Relaxed structures from a DFT study of Se on Si's site next to Se on Si's site in Si (Fd-3m)

They can include metastable forms and reference structures, such as a clean host or a free molecule. Learned potentials proposed many of the starting structures, and made any amorphous part.

A periodic cell (Se2Si254, charge +2), relaxed in HSE06:
256
Lattice="-10.8781 10.8781 10.8781 10.8781 -10.8781 10.8781 10.8781 10.8781 -10.8781" pbc="T T T"
Si 10.878 10.874 -10.871
Si 9.516 9.515 -9.515
Si 8.16 10.875 -8.155
Si 6.803 9.519 -6.792
Si 12.234 9.516 -6.802
Si 6.801 14.952 -6.801
Si 5.437 5.445 -5.436
Si 8.164 8.158 -5.432
Si 13.593 8.155 -5.447
Si 5.445 10.878 -5.434
Si 10.878 10.875 -5.44
Si 9.517 4.08 -4.079
Si 6.803 6.802 -4.077
Si 12.239 6.796 -4.085
Si 4.082 9.522 -4.078
Si 9.528 9.52 -4.071
Si 6.805 12.239 -4.073
Si 4.086 4.123 -4.036
Si 13.59 5.396 -2.763
Si 5.437 2.723 -2.714
Si 8.159 5.439 -2.719
Si 2.715 5.466 -2.692
Si 5.44 8.16 -2.719
Si 10.888 8.152 -2.71
Si 2.722 10.882 -2.721
Si 8.167 10.877 -2.709
Si 5.439 13.604 -2.726
Si 4.083 1.363 -1.351
Si 6.803 4.082 -1.357
Si 12.239 4.074 -1.363
Si 17.69 4.055 -1.373
Si 15.003 6.717 -1.441
Si 9.518 6.802 -1.357
Si 1.366 9.522 -1.36
Si 6.797 9.521 -1.359
Si 4.079 12.244 -1.365
Si 4.076 17.677 -1.358
Si 1.356 20.392 -1.351
Si 20.393 1.352 -1.349
Si 1.367 4.083 -1.349
Si 4.084 6.815 -1.344
Si 13.602 8.027 -0.132
Si 5.442 0.002 0.004
Si 16.309 -0.001 0.008
Si 2.723 2.72 0.007
Si 8.164 2.726 0
Si 13.593 2.711 -0.003
Si 19.04 2.709 0.008
Si 0.01 5.436 0.007
Si 5.44 5.439 0.002
Si 10.888 5.449 -0.006
Si 16.33 5.4 -0.013
Si 2.72 8.167 0.008
Si 8.151 8.156 -0.002
Si 0.008 10.883 -0.003
Si 5.435 10.88 -0.003
Si 10.881 10.863 0.024
Si 2.719 13.603 -0.006
Si 8.153 13.601 0.002
Si 2.717 19.033 0.004
Si 4.076 -1.357 1.359
Si 9.516 -1.356 1.357
Si 14.954 -1.361 1.363
Si 1.367 1.352 1.361
Si 6.803 1.366 1.36
Si 12.234 1.356 1.358
Si 17.676 1.353 1.364
Si -1.333 4.052 1.356
Si 4.082 4.081 1.363
Si 9.528 4.088 1.362
Si 14.963 4.06 1.354
Si 1.366 6.799 1.364
Si 6.797 6.799 1.363
Si 12.261 6.802 1.375
Si -1.341 9.513 1.354
Si 4.08 9.521 1.363
Si 9.495 9.524 1.366
Si 1.363 12.241 1.358
Si 6.79 12.241 1.356
Si 4.076 14.959 1.357
Si 1.353 17.672 1.36
Si 5.431 -2.711 2.719
Si 10.878 -2.713 2.716
Si 16.32 -2.716 2.722
Si 2.722 -0.003 2.721
Si 8.16 0.003 2.717
Si 13.6 0.001 2.717
Si 0.015 2.704 2.725
Si 5.445 2.725 2.72
Si 10.878 2.718 2.717
Si 16.32 2.711 2.724
Si -2.677 5.396 2.726
Si 2.722 5.438 2.723
Si 8.167 5.449 2.718
Si 13.603 5.416 2.714
Si 0.008 8.155 2.724
Si 5.435 8.155 2.722
Si 10.881 8.182 2.705
Si -2.697 10.873 2.714
Si 2.718 10.875 2.717
Si 8.139 10.884 2.726
Si 0.001 13.597 2.717
Si 5.432 13.598 2.716
Si 2.716 16.316 2.717
Si -0.006 19.031 2.72
Si 9.515 -4.069 4.072
Si 14.961 -4.071 4.083
Si 6.798 -1.356 4.073
Si 12.245 -1.359 4.071
Si -1.36 1.358 4.08
Si 4.081 1.363 4.076
Si 9.518 1.361 4.078
Si 14.959 1.356 4.083
Si 1.361 4.079 4.08
Si 6.805 4.086 4.08
Si 12.235 4.073 4.082
Si -1.355 6.796 4.078
Si 4.079 6.794 4.086
Si 9.528 6.809 4.086
Si 14.942 6.802 4.056
Si 1.363 9.516 4.083
Si 6.79 9.514 4.083
Si -1.353 12.24 4.082
Si 4.078 12.23 4.071
Si 9.478 12.251 4.093
Si 1.358 14.957 4.078
Si 6.788 14.961 4.072
Si -1.367 17.671 4.08
Si 4.075 17.677 4.073
Si 12.106 9.523 4.211
Si 8.161 -2.712 5.428
Si 13.601 -2.713 5.439
Si 5.442 0.004 5.431
Si 10.893 0.005 5.424
Si -2.718 2.717 5.444
Si 2.722 2.719 5.438
Si 8.16 2.724 5.437
Si 13.6 2.719 5.439
Si 0.002 5.437 5.444
Si 5.439 5.433 5.446
Si 10.88 5.44 5.436
Si -2.73 8.152 5.429
Si 2.719 8.152 5.444
Si 8.153 8.161 5.442
Si 0.001 10.875 5.439
Si 5.432 10.874 5.439
Si -2.721 13.595 5.437
Si 2.714 13.582 5.424
Si -0.005 16.315 5.437
Si 5.431 16.314 5.429
Si 10.864 -5.414 5.453
Si 10.796 10.924 5.521
Si 8.133 13.611 5.453
Si 9.516 -6.797 6.801
Si 6.812 -4.093 6.774
Si 12.245 -4.069 6.802
Si 4.085 -1.366 6.78
Si 9.545 -1.363 6.772
Si 1.357 1.362 6.792
Si 6.801 1.358 6.794
Si 12.239 1.361 6.799
Si -1.36 4.079 6.8
Si 4.077 4.069 6.807
Si 9.518 4.08 6.799
Si 14.955 4.088 6.789
Si -4.083 6.802 6.799
Si 1.359 6.793 6.805
Si 6.796 6.795 6.801
Si 12.231 6.809 6.789
Si -6.805 9.524 6.822
Si -1.369 9.52 6.789
Si 4.076 9.515 6.801
Si 9.474 9.512 6.843
Si -4.09 12.244 6.789
Si 1.358 12.236 6.799
Si 6.788 12.231 6.802
Si 4.083 14.93 6.772
Si 5.452 -2.733 8.119
Si 2.725 -0.005 8.136
Si 8.202 0.007 8.115
Si 10.864 -8.145 8.184
Si 8.16 -5.441 8.157
Si 10.888 -2.712 8.156
Si 0.002 2.717 8.159
Si 5.445 2.71 8.169
Si 10.88 2.724 8.157
Si -2.72 5.439 8.158
Si 2.721 5.431 8.169
Si 8.158 5.438 8.159
Si 13.599 5.449 8.15
Si -5.437 8.156 8.166
Si -0.007 8.158 8.153
Si 5.437 8.158 8.159
Si 10.874 8.161 8.164
Si -8.165 10.884 8.178
Si -2.73 10.877 8.15
Si 2.716 10.875 8.157
Si 8.131 10.882 8.186
Si -0.005 13.595 8.157
Si 5.431 13.587 8.156
Si 6.88 -1.406 9.437
Si 9.543 -4.093 9.505
Si 1.383 -1.345 9.522
Si 4.064 1.336 9.522
Si -1.351 1.366 9.529
Si 9.523 1.358 9.516
Si -4.083 4.082 9.514
Si 1.353 4.07 9.529
Si 6.796 4.079 9.521
Si 12.237 4.086 9.512
Si -1.363 6.802 9.514
Si 4.076 6.8 9.519
Si 9.515 6.795 9.521
Si -4.08 9.521 9.52
Si 1.353 9.519 9.513
Si 6.783 9.513 9.534
Si -1.367 12.239 9.512
Si 4.075 12.231 9.519
Si 5.571 -0.004 10.746
Si 8.198 -2.733 10.865
Si 2.734 2.717 10.902
Si 8.148 2.709 10.872
Si -5.441 5.439 10.877
Si -0.004 5.445 10.88
Si 5.441 5.446 10.876
Si 10.871 5.433 10.878
Si -2.72 8.16 10.877
Si 2.717 8.162 10.875
Si 8.158 8.158 10.88
Si -0.006 10.878 10.872
Se 4.302 -1.583 12.015
Si 6.88 -4.161 12.192
Si 1.228 1.491 12.243
Si -1.404 4.123 12.231
Si 4.073 4.102 12.244
Si 9.509 4.069 12.24
Si -4.095 6.815 12.233
Si 1.356 6.807 12.234
Si 6.798 6.8 12.241
Si 6.795 1.336 12.253
Si 5.571 -2.851 13.594
Si 5.415 2.717 13.583
Si -0.082 2.801 13.644
Si 8.148 5.431 13.596
Si -2.747 5.466 13.602
Si 2.713 5.458 13.604
Se 2.497 0.222 13.82
Si 6.795 -1.345 14.934
Si 1.346 4.119 14.971
Si 6.788 4.07 14.964
Si 4.074 1.491 15.089
Si 5.445 -5.429 16.307
Si 2.734 -2.696 16.315
Si 5.415 -0.015 16.314
Si 2.673 2.801 16.399
Si 1.346 1.373 17.717

A periodic cell (Se2Si254, charge +2), relaxed in DD-r2SCAN (8.5% exact exchange):
256
Lattice="-10.8755 10.8755 10.8755 10.8755 -10.8755 10.8755 10.8755 10.8755 -10.8755" pbc="T T T"
Si 10.874 10.872 -10.869
Si 9.513 9.513 -9.513
Si 8.157 10.872 -8.153
Si 6.801 9.516 -6.791
Si 12.23 9.514 -6.801
Si 9.515 12.233 -6.796
Si 6.799 14.948 -6.799
Si 5.435 5.443 -5.434
Si 8.162 8.156 -5.431
Si 13.589 8.153 -5.446
Si 5.443 10.875 -5.432
Si 10.875 10.873 -5.439
Si 9.514 4.079 -4.078
Si 6.8 6.8 -4.076
Si 12.236 6.794 -4.084
Si 4.08 9.519 -4.076
Si 9.525 9.518 -4.07
Si 6.802 12.235 -4.072
Si 4.084 4.122 -4.035
Si 13.586 5.395 -2.762
Si 5.435 2.722 -2.713
Si 8.156 5.438 -2.719
Si 2.714 5.465 -2.692
Si 10.884 8.15 -2.709
Si 5.437 8.158 -2.718
Si 2.721 10.879 -2.72
Si 8.164 10.874 -2.709
Si 5.437 13.6 -2.725
Si 4.081 1.363 -1.351
Si 6.8 4.081 -1.356
Si 12.236 4.073 -1.362
Si 17.685 4.054 -1.372
Si 14.997 6.717 -1.439
Si 9.515 6.8 -1.356
Si 1.365 9.52 -1.359
Si 6.795 9.519 -1.359
Si 4.077 12.241 -1.364
Si 4.074 17.673 -1.358
Si 1.355 20.387 -1.351
Si 20.387 1.352 -1.348
Si 1.365 4.082 -1.349
Si 4.082 6.813 -1.343
Si 13.595 8.025 -0.131
Si 5.44 0.002 0.004
Si 16.304 -0.001 0.008
Si 2.722 2.719 0.007
Si 8.162 2.725 0
Si 13.589 2.71 -0.003
Si 19.034 2.708 0.008
Si 0.009 5.435 0.007
Si 5.437 5.438 0.002
Si 10.884 5.447 -0.006
Si 16.325 5.399 -0.013
Si 2.719 8.165 0.008
Si 8.149 8.154 -0.002
Si 0.007 10.88 -0.003
Si 5.433 10.878 -0.003
Si 10.877 10.861 0.023
Si 2.718 13.599 -0.006
Si 8.15 13.597 0.002
Si 5.435 16.314 -0.001
Si 2.716 19.029 0.004
Si 4.074 -1.357 1.359
Si 9.513 -1.356 1.356
Si 14.95 -1.361 1.362
Si 1.366 1.351 1.361
Si 6.801 1.366 1.36
Si 12.23 1.356 1.358
Si 17.672 1.353 1.364
Si -1.334 4.051 1.356
Si 4.08 4.08 1.363
Si 9.525 4.086 1.362
Si 14.959 4.059 1.354
Si 1.365 6.797 1.364
Si 6.795 6.798 1.363
Si 12.257 6.8 1.375
Si -1.342 9.51 1.354
Si 4.078 9.519 1.363
Si 9.492 9.522 1.365
Si 1.362 12.238 1.358
Si 6.788 12.238 1.356
Si 4.074 14.955 1.356
Si 1.352 17.668 1.36
Si 5.429 -2.711 2.718
Si 10.874 -2.712 2.715
Si 16.316 -2.715 2.721
Si 2.72 -0.003 2.72
Si 8.157 0.003 2.716
Si 13.596 0.001 2.716
Si 0.014 2.703 2.724
Si 5.443 2.724 2.719
Si 10.875 2.718 2.716
Si 16.315 2.711 2.723
Si -2.677 5.394 2.726
Si 2.721 5.436 2.723
Si 8.164 5.447 2.718
Si 13.599 5.415 2.714
Si 0.007 8.153 2.724
Si 5.433 8.153 2.722
Si 10.877 8.18 2.705
Si -2.698 10.87 2.714
Si 2.717 10.873 2.717
Si 8.137 10.881 2.725
Si 0 13.594 2.716
Si 5.43 13.594 2.715
Si 2.714 16.312 2.716
Si -0.006 19.026 2.719
Si 9.512 -4.068 4.072
Si 14.957 -4.07 4.082
Si 6.796 -1.356 4.072
Si 12.242 -1.359 4.071
Si 4.079 1.363 4.075
Si 9.515 1.36 4.077
Si 14.955 1.356 4.082
Si 1.36 4.078 4.08
Si 6.802 4.084 4.079
Si 12.232 4.072 4.081
Si -1.355 6.794 4.077
Si 4.077 6.792 4.085
Si 9.524 6.807 4.085
Si 14.938 6.8 4.056
Si 1.362 9.514 4.082
Si 6.788 9.512 4.082
Si -1.354 12.237 4.081
Si 4.076 12.227 4.071
Si 9.476 12.248 4.092
Si 1.357 14.953 4.077
Si 6.785 14.957 4.072
Si -1.367 17.666 4.079
Si 4.073 17.673 4.072
Si 12.102 9.518 4.211
Si 8.159 -2.712 5.428
Si 13.597 -2.712 5.438
Si 5.44 0.004 5.43
Si 10.89 0.005 5.423
Si -2.718 2.716 5.442
Si 2.721 2.718 5.437
Si 8.158 2.723 5.435
Si 13.596 2.718 5.438
Si 0.002 5.435 5.442
Si 5.437 5.432 5.444
Si 10.877 5.438 5.435
Si -2.729 8.15 5.428
Si 2.718 8.151 5.443
Si 8.15 8.159 5.441
Si 0 10.873 5.438
Si 5.43 10.872 5.438
Si -2.72 13.592 5.435
Si 2.713 13.579 5.423
Si -0.005 16.311 5.435
Si 5.429 16.31 5.428
Si 10.861 -5.414 5.451
Si 10.794 10.92 5.519
Si 8.131 13.608 5.451
Si 9.513 -6.796 6.799
Si 6.809 -4.092 6.773
Si 12.241 -4.068 6.801
Si 4.083 -1.365 6.779
Si 9.542 -1.363 6.771
Si 1.356 1.361 6.791
Si 6.799 1.358 6.792
Si 12.235 1.36 6.797
Si -1.361 4.078 6.798
Si 4.075 4.068 6.806
Si 9.515 4.079 6.798
Si 14.951 4.086 6.788
Si -4.082 6.8 6.797
Si 1.358 6.791 6.804
Si 6.793 6.793 6.8
Si 12.227 6.807 6.788
Si -6.804 9.522 6.82
Si -1.369 9.518 6.788
Si 4.074 9.513 6.799
Si 9.472 9.509 6.841
Si -4.089 12.242 6.788
Si 1.357 12.233 6.797
Si 6.785 12.228 6.801
Si 4.081 14.927 6.771
Si 5.45 -2.732 8.118
Si 2.723 -0.006 8.135
Si 8.199 0.007 8.114
Si 13.595 5.447 8.149
Si -2.73 10.874 8.149
Si 10.861 -8.143 8.181
Si 8.157 -5.439 8.156
Si 10.885 -2.712 8.154
Si 0.002 2.716 8.157
Si 5.443 2.709 8.166
Si 10.877 2.723 8.155
Si -2.72 5.437 8.156
Si 2.719 5.43 8.167
Si 8.156 5.437 8.157
Si -5.437 8.154 8.163
Si -0.007 8.156 8.151
Si 5.435 8.156 8.158
Si 10.871 8.159 8.163
Si -8.164 10.881 8.176
Si 2.714 10.872 8.156
Si 8.128 10.879 8.184
Si -0.006 13.592 8.155
Si 5.429 13.584 8.154
Si 6.877 -1.404 9.436
Si 9.539 -4.092 9.503
Si 1.381 -1.345 9.52
Si 4.063 1.336 9.52
Si -1.351 1.366 9.526
Si 9.521 1.358 9.513
Si -4.082 4.08 9.512
Si 1.352 4.069 9.526
Si 6.793 4.078 9.519
Si 12.233 4.085 9.51
Si -1.363 6.8 9.512
Si 4.074 6.798 9.517
Si 9.513 6.793 9.519
Si -4.08 9.519 9.517
Si 1.352 9.516 9.512
Si 6.78 9.511 9.532
Si -1.367 12.236 9.51
Si 4.073 12.228 9.516
Si 5.568 -0.002 10.744
Si 8.194 -2.732 10.863
Si 2.732 2.716 10.899
Si 8.146 2.709 10.869
Si -0.004 5.443 10.878
Si 5.439 5.444 10.874
Si 10.868 5.432 10.875
Si -2.721 8.158 10.875
Si 2.716 8.16 10.873
Si 8.155 8.156 10.878
Si -0.006 10.875 10.87
Se 4.3 -1.583 12.013
Si 6.877 -4.159 12.191
Si 1.226 1.491 12.237
Si -1.404 4.122 12.229
Si 4.072 4.101 12.241
Si 9.507 4.069 12.237
Si -4.095 6.813 12.23
Si 1.355 6.805 12.231
Si 6.796 6.798 12.238
Si 6.793 1.336 12.25
Si 5.569 -2.851 13.593
Si 5.413 2.716 13.58
Si -0.082 2.799 13.639
Si 8.146 5.43 13.593
Si -2.747 5.465 13.598
Si 2.712 5.457 13.601
Se 2.494 0.224 13.819
Si 6.793 -1.345 14.931
Si 1.345 4.117 14.967
Si 6.786 4.069 14.961
Si 4.075 1.491 15.086
Si 5.443 -5.429 16.304
Si 2.732 -2.696 16.311
Si 5.414 -0.015 16.311
Si 2.673 2.799 16.394
Si 1.345 1.373 17.712

A periodic cell (Se2Si254, charge +2), relaxed in r2SCAN:
256
Lattice="-10.8885 10.8885 10.8885 10.8885 -10.8885 10.8885 10.8885 10.8885 -10.8885" pbc="T T T"
Si 10.887 10.885 -10.882
Si 9.525 9.524 -9.524
Si 8.167 10.885 -8.163
Si 6.809 9.528 -6.799
Si 12.245 9.525 -6.809
Si 9.527 12.248 -6.804
Si 6.807 14.966 -6.807
Si 13.605 8.163 -5.452
Si 5.441 5.45 -5.441
Si 8.171 8.166 -5.438
Si 5.449 10.888 -5.439
Si 10.888 10.886 -5.445
Si 9.525 4.083 -4.083
Si 6.808 6.808 -4.08
Si 12.25 6.802 -4.089
Si 4.085 9.53 -4.081
Si 9.536 9.529 -4.075
Si 6.81 12.25 -4.077
Si 4.089 4.127 -4.039
Si 13.603 5.401 -2.765
Si 5.441 2.725 -2.716
Si 8.166 5.444 -2.722
Si 2.717 5.471 -2.695
Si 5.444 8.168 -2.721
Si 10.897 8.159 -2.713
Si 2.724 10.892 -2.723
Si 8.173 10.887 -2.712
Si 5.444 13.617 -2.728
Si 4.086 1.364 -1.352
Si 20.411 1.354 -1.35
Si 1.367 4.086 -1.35
Si 6.808 4.085 -1.358
Si 12.25 4.077 -1.364
Si 17.706 4.059 -1.374
Si 15.015 6.725 -1.441
Si 9.526 6.808 -1.358
Si 1.367 9.531 -1.361
Si 6.803 9.53 -1.36
Si 4.082 12.256 -1.366
Si 4.079 17.694 -1.36
Si 1.357 20.412 -1.352
Si 4.087 6.821 -1.345
Si 13.61 8.033 -0.133
Si 5.446 0.002 0.004
Si 16.323 -0.001 0.008
Si 2.725 2.722 0.007
Si 8.171 2.728 0
Si 13.605 2.714 -0.003
Si 19.057 2.712 0.008
Si 0.009 5.441 0.007
Si 5.444 5.445 0.002
Si 16.345 5.405 -0.013
Si 10.897 5.453 -0.007
Si 2.722 8.174 0.008
Si 8.159 8.164 -0.002
Si 0.007 10.893 -0.003
Si 5.439 10.891 -0.003
Si 10.89 10.874 0.023
Si 2.721 13.616 -0.006
Si 8.159 13.614 0.002
Si 5.441 16.333 -0.001
Si 2.719 19.051 0.004
Si 4.079 -1.358 1.36
Si 9.525 -1.358 1.358
Si 14.968 -1.362 1.364
Si 1.368 1.353 1.362
Si 6.809 1.367 1.362
Si 12.245 1.357 1.359
Si 17.693 1.354 1.365
Si -1.335 4.056 1.358
Si 4.085 4.085 1.365
Si 9.536 4.091 1.363
Si 14.976 4.064 1.356
Si 1.366 6.805 1.365
Si 6.803 6.806 1.364
Si 12.271 6.808 1.376
Si -1.344 9.522 1.356
Si 4.083 9.53 1.364
Si 9.504 9.533 1.367
Si 1.363 12.253 1.359
Si 6.796 12.253 1.357
Si 4.079 14.973 1.358
Si 1.354 17.689 1.362
Si 5.435 -2.714 2.722
Si 10.887 -2.716 2.719
Si 16.335 -2.719 2.725
Si 2.724 -0.003 2.723
Si 8.167 0.003 2.719
Si 13.612 0.001 2.72
Si 0.014 2.706 2.727
Si 5.449 2.727 2.722
Si 10.888 2.721 2.72
Si 16.335 2.714 2.727
Si -2.68 5.401 2.729
Si 2.724 5.443 2.726
Si 13.615 5.422 2.717
Si 8.173 5.454 2.721
Si 0.007 8.163 2.727
Si 5.439 8.163 2.725
Si 10.89 8.189 2.708
Si -2.701 10.883 2.717
Si 2.72 10.886 2.72
Si 8.146 10.894 2.728
Si 0 13.61 2.72
Si 5.436 13.611 2.719
Si 2.718 16.331 2.719
Si -0.006 19.049 2.722
Si 9.523 -4.073 4.076
Si 14.975 -4.075 4.087
Si 6.804 -1.357 4.077
Si 12.256 -1.36 4.076
Si 4.084 1.364 4.08
Si 9.527 1.362 4.082
Si 14.973 1.357 4.087
Si 1.362 4.083 4.084
Si 6.81 4.089 4.084
Si 12.246 4.077 4.086
Si -1.356 6.802 4.082
Si 4.082 6.8 4.09
Si 9.535 6.815 4.091
Si 14.956 6.808 4.061
Si 1.363 9.525 4.087
Si 6.796 9.523 4.087
Si 4.081 12.242 4.076
Si -1.356 12.252 4.086
Si 9.487 12.263 4.097
Si 1.359 14.971 4.082
Si 6.793 14.975 4.076
Si -1.368 17.688 4.084
Si 4.078 17.694 4.077
Si 12.115 9.528 4.217
Si 8.168 -2.715 5.434
Si 13.613 -2.716 5.445
Si 5.446 0.004 5.436
Si 10.903 0.005 5.429
Si -2.721 2.719 5.449
Si 2.724 2.722 5.444
Si 8.167 2.726 5.442
Si 13.612 2.721 5.444
Si 0.002 5.442 5.449
Si 10.89 5.444 5.442
Si -2.732 8.159 5.435
Si 2.721 8.16 5.45
Si 8.159 8.168 5.448
Si 0 10.886 5.444
Si 5.436 10.885 5.445
Si -2.723 13.608 5.442
Si 2.716 13.595 5.429
Si -0.005 16.33 5.442
Si 5.436 16.329 5.434
Si 10.874 -5.42 5.458
Si 5.444 5.438 5.451
Si 10.807 10.933 5.525
Si 8.141 13.624 5.458
Si 9.525 -6.804 6.807
Si 6.817 -4.097 6.781
Si 12.255 -4.073 6.809
Si 4.088 -1.367 6.787
Si 9.553 -1.365 6.779
Si 1.358 1.363 6.799
Si 6.807 1.359 6.8
Si 12.25 1.362 6.805
Si -1.362 4.083 6.806
Si 4.08 4.074 6.814
Si 9.526 4.084 6.806
Si 14.969 4.091 6.796
Si -4.087 6.808 6.806
Si 1.359 6.799 6.812
Si 6.801 6.801 6.808
Si 12.241 6.815 6.797
Si -6.812 9.533 6.828
Si -1.37 9.529 6.796
Si 4.079 9.524 6.807
Si 9.483 9.521 6.849
Si 1.359 12.248 6.805
Si 6.794 12.242 6.809
Si -4.094 12.257 6.797
Si 4.086 14.945 6.779
Si 5.456 -2.735 8.128
Si 2.727 -0.006 8.144
Si 8.209 0.007 8.123
Si 10.874 -8.153 8.191
Si 8.167 -5.446 8.165
Si 10.898 -2.715 8.164
Si 0.002 2.719 8.167
Si 5.45 2.713 8.176
Si 10.89 2.726 8.164
Si -2.723 5.444 8.166
Si 2.723 5.436 8.176
Si 8.165 5.443 8.167
Si 13.611 5.454 8.159
Si -5.443 8.164 8.173
Si -0.007 8.166 8.161
Si 5.441 8.166 8.167
Si 10.884 8.168 8.172
Si -8.173 10.894 8.185
Si -2.733 10.887 8.159
Si 2.718 10.885 8.165
Si 8.138 10.892 8.194
Si -0.005 13.608 8.164
Si 5.436 13.6 8.164
Si 6.885 -1.405 9.447
Si 9.55 -4.097 9.514
Si 1.382 -1.347 9.531
Si 4.068 1.338 9.531
Si -1.353 1.368 9.537
Si 9.532 1.359 9.525
Si -4.087 4.085 9.524
Si 1.353 4.074 9.537
Si 6.801 4.083 9.531
Si 12.248 4.089 9.522
Si -1.365 6.808 9.524
Si 4.079 6.806 9.528
Si 9.524 6.801 9.531
Si -4.085 9.53 9.529
Si 1.354 9.528 9.523
Si 6.788 9.522 9.543
Si 4.078 12.243 9.528
Si -1.368 12.25 9.522
Si 5.576 0 10.756
Si 8.204 -2.735 10.876
Si 2.735 2.719 10.911
Si 8.156 2.713 10.882
Si -0.004 5.45 10.891
Si 10.881 5.438 10.888
Si 5.445 5.451 10.887
Si -2.724 8.168 10.888
Si 2.719 8.17 10.885
Si 8.165 8.165 10.891
Si -0.006 10.888 10.883
Se 4.303 -1.583 12.029
Si 6.885 -4.164 12.206
Si -1.406 4.127 12.243
Si -4.1 6.821 12.245
Si 1.357 6.814 12.246
Si 6.801 1.338 12.264
Si 1.226 1.495 12.25
Si 4.076 4.105 12.256
Si 9.518 4.074 12.252
Si 6.804 6.806 12.253
Si 5.577 -2.856 13.611
Si 5.42 2.719 13.597
Si 8.156 5.436 13.609
Si -2.75 5.471 13.615
Si 2.715 5.463 13.617
Si -0.082 2.803 13.655
Se 2.499 0.222 13.833
Si 6.801 -1.347 14.949
Si 1.347 4.122 14.985
Si 6.795 4.074 14.979
Si 4.082 1.494 15.106
Si 5.45 -5.435 16.324
Si 2.735 -2.7 16.33
Si 5.42 -0.014 16.33
Si 2.677 2.803 16.414
Si 1.347 1.374 17.733
